interstitial H at the coincidence interface of B20 CoSi(001) with Ti(0001), most stable site, one solute atom per 1.15 nm², matched at 6:15 surface cells, rotated by 0°, Ti strained by 3.4% and -0.5% by r2SCAN (remark: an idealized interface, with no sites tried inside the Ti; the partner has distorted; the host has moments that may be an artifact; the interface was relaxed in a higher electronic state) => solute-to-nearest-Ti distance for the H solute 1.85 angstrom, Hirshfeld-partitioned magnetic moment of solute H 0.01 μB, atomic volume of the H solute (Voronoi) 10.7 Å3
H at the coincidence interface of Mo(110) with Ti-terminated TiN(111), most stable site, one solute atom per 0.98 nm², matched at 14:13 surface cells, rotated by 0.8°, TiN strained by 0.2% and -2.7% by r2SCAN (remark: an idealized interface, with no sites tried inside the TiN) => solute-to-nearest-Ti distance for the H solute 1.98 angstrom, solute-to-nearest-Mo distance for the H solute 1.99 angstrom, Q_Bader(H solute) -0.65 e, atomic volume of the H solute (Voronoi) 9.2 Å3
interstitial H at the coincidence interface of tetragonal MoSi2(110) with Ti(0001), most stable site, one solute atom per 0.71 nm², matched at 4:9 surface cells, rotated by 0.1°, Ti strained by 2.8% and 2.5% by r2SCAN (remark: an idealized interface, with no sites tried inside the Ti) => solute-to-nearest-Ti distance for the H solute 1.87 angstrom, Hirshfeld-partitioned magnetic moment of solute H 0.00 μB, atomic volume of the H solute (Voronoi) 10.3 Å3